ordered Zn0.5Cd0.5Ga2O4 (space group F-43m, No. 216), pressure: 5 GPa by CHGNet 0.3.0 (machine-learned potential) => volume 11 Å³ per atom